transition-state theory on rev-vdW-DF2//r²SCAN+rVV10 run on Si(100)-(2×1), with one H on each dimer atom, etch step (*Si)2(*SiH)SiH + H2(g) → (*Si)2SiH2 + *SiH2 (H2 breaking the Si-Si dimer bond), 1.18 nm² cell (remark: r2SCAN+rVV10 missed its lab check on barriers) finished: common logarithm of the reaction frequency per free site in s⁻¹ at 25 °C, gas supplied at 1 Torr = -36.4, common logarithm of the reaction frequency per free site in s⁻¹ at 250 °C, gas supplied at 1 Torr = -18.7, common logarithm of the reaction frequency per free site in s⁻¹ at 600 °C, gas supplied at 1 Torr = -9.3
transition-state theory on rev-vdW-DF2//r²SCAN+rVV10 run on low-cristobalite SiO2(101) with 4.9 single silanol groups per square nanometre, reaction O-MoCl4* + H2S → O-MoCl3(SH)* + HCl (co-reactant's ligand exchange; following O-H* + MoCl5 → O-MoCl4* + HCl; the grafted Mo is bonded to one O of the surface), 1.63 nm² simulation cell (remark: r2SCAN+rVV10 missed its lab check on barriers; the products lie above the transition state) finished: log10 of the number of barrier crossings per second per free site from the gas at 1 Torr, 100 °C = 0.7, log10 of the number of barrier crossings per second per free site from the gas at 1 Torr, 200 °C = 0.9, log10 of the number of barrier crossings per second per free site from the gas at 1 Torr, 300 °C = 1.0, log10 of the number of barrier crossings per second per free site from the gas at 1 Torr, 400 °C = 1.1, log10 k_ads→TS (k in s⁻¹) at 100 °C = 3.6, log10 k_ads→TS (k in s⁻¹) at 200 °C = 5.6